H2O2 on the bare cobalt (0001) surface, coverage 1.19 per nm², intact by r2SCAN+rVV10 (remark: at best metastable, as a reacted form is lower in r2SCAN+rVV10) → shortest adsorbate–surface O–Co distance 2.11 Å, maximum change in O–O bond length upon adsorption 0.018 Å, largest change in O-H bond length on adsorption 0.018 Å
first transition state in the aqueous cleavage of the Si-N bond of Si(OH)3-NH2 (a cluster model of silicon nitride) by water, no further explicit waters, etchant at 1 mol/L, associative path; at this point: Si-O forms and H transfer by ωB97M-V/SMD//B3LYP-D4 → Wiberg bond index of the Si–N bond to the leaving group 0.52, IAO partial charge of the central Si 1.90 e, leaving N atom charge (IAO) -0.78 e, WBI(Si–O, forming) 0.17